Computed values

Q: What does HSE06 give for a (100)-oriented surface of Ga$_{3}$ZnY (I4mm, #107) (6.2 Å film)?
A: The E$_{vac}$ − E$_{F}$ is 4.28 eV.

Q: What does r2SCAN give for Pd$_{6}$Ge$_{2}$S (P-62m, #189)?
A: The E$_{f}$ is -0.39 eV/atom.

Q: What does r2SCAN give for ordered Mg$_{0.4}$Cd$_{0.1}$Hg$_{0.5}$S$_{0.2}$Se$_{0.8}$ (Pm, #6)?
A: The electron band mass is 0.07 m_e.

Q: What does r2SCAN+SOC give for the neutral V$_{Ru}$ defect in RuMoNb$_{2}$ (P4/mmm, #123) (32-atom cell)?
A: The density of states within about 0.4 eV of the Fermi energy is 0.500 states/eV per atom.

Task: estimate the r2SCAN result for ordered Ga$_{0.75}$Al$_{0.25}$P$_{0.75}$Sb$_{0.25}$ (R3m, #160).
Answer: a-axis lattice constant 3.978 Å and unit-cell edge length c 39.09 Å

Q: What does PBEsol give for the Ba$_{Rb}$ defect in CuRbCs$_{4}$O$_{2}$Se (P4/mmm, #123) (1 in 4)?
A: The energy of substitution is -0.65 eV.

Task: estimate the r2SCAN result for a (110)-oriented surface of LaMg$_{5}$Ba$_{4}$ (P4/mmm, #123) (5.9 Å film) (remark: doubtful).
Answer: density of states within about 0.2 eV of the Fermi energy 1.183 states/eV per atom

Q: What does optB88-vdW give for a (010)-oriented surface of ZnSiO$_{3}$ (Pnc2, #30) (14.4 Å film) (remark: doubtful: it includes the strain energy of another functional's geometry)?
A: The surface energy per unit area is 1.38 J m-2.

Q: What does r2SCAN give for ordered ScSbSe$_{0.5}$S$_{0.5}$ (P4mm, #99)?
A: The atomic volume is 22.5 A^3/atom.

Q: What does r2SCAN give for a (100)-oriented surface of GaZnNb (P4/nmm, #129) (7.3 Å film)?
A: The density of states within about 0.2 eV of the Fermi energy is 0.559 states/eV per atom.

Task: estimate the r2SCAN+rVV10 result for the Pb$_{As}$ defect (site 4 of 6) in BaAs$_{2}$ (Pc, #7) (1 in 24).
Answer: energy of substitution 1.04 eV

Task: estimate the PBEsol result for La5Pb2O12 (C2/m).
Answer: atomic volume 16.1 A^3/atom

Q: What does PET-OMAD-S (machine-learned potential) give for the As$_{Te}$ defect (site 1 of 3) in Hg$_{6}$SeTe$_{5}$ (P2, #3) (1 in 10)?
A: The energy of substitution is 0.73 eV.

Q: What does HSE06 give for AuPdSrAs$_{2}$ (P4/nmm, #129)?
A: The density of states within about 0.2 eV of the Fermi energy is 0.253 states/eV per atom.

Q: What does MACE-MPA-0 (machine-learned potential) give for the neutral V$_{Sn}$ defect in ordered Sn$_{0.25}$Ge$_{0.75}$ (Pmm2, #25) (32-atom cell, Sn-rich)?
A: The formation enthalpy is 1.57 eV.

Task: estimate the r2SCAN result for a (11-20)-oriented surface of theta-TaN (5.9 Å film).
Answer: density of states within about 0.2 eV of the Fermi energy 0.542 states/eV per atom

Task: estimate the vdW-DF3-opt2 result for GaBi$_{3}$S$_{3}$TeSe$_{2}$ (Pm, #6) (remark: doubtful: it includes the strain energy of another functional's geometry).
Answer: E$_{mix}$ (ref. Bi$_{3}$GaS$_{3}$Te$_{3}$ and Bi$_{3}$GaS$_{3}$Se$_{3}$, both Pm) 5.408 meV/atom

Q: What does GAM give for the Al$_{Sn}$ defect (site 1 of 2) in Pt$_{2}$Sn$_{2}$HfS$_{10}$ (P3m1, #156) (1 in 6) (remark: doubtful: it includes the strain energy of another functional's geometry)?
A: The energy of substitution is 0.81 eV.

Q: What does r2SCAN+D3(BJ)-ATM+SOC give for a (11-20)-oriented surface of TiZr$_{2}$N (P6$_{3}$/mmc, #194) (6.3 Å film)?
A: The calculated energy band gap is 0.00 eV.

Task: estimate the r2SCAN result for the neutral V$_{In}$ defect in InPd$_{6}$Mn (P4/mmm, #123) (32-atom cell).
Answer: density of states within about 0.4 eV of the Fermi energy 0.803 states/eV per atom, spin polarisation near the Fermi level -11.19 %, total spin magnetic moment of the cell 20.64 μB and largest atomic spin magnetic moment 4.278 μB

Q: What does PBEsol give for the neutral V$_{Zn}$ defect in ordered BaMg$_{0.75}$Zn$_{0.25}$ (P4/mmm, #123) (32-atom cell)?
A: The density of states within about 0.4 eV of the Fermi energy is 0.982 states/eV per atom.

Task: estimate the HSE06+D3 result for a sheet of HfZr4Se10 (C2/m) (2 layers).
Answer: ionization energy 6.13 eV

Q: What does SCAN give for PdRbCsH$_{4}$ (I-4m2, #119)?
A: The electron band mass is 0.65 m_e.

Q: What does r2SCAN give for the neutral N$_{i}$ defect in Mo$_{4}$Zr$_{4}$CN$_{7}$ (Pm, #6) (32-atom cell, from the pure elements)?
A: The formation enthalpy is 0.38 eV.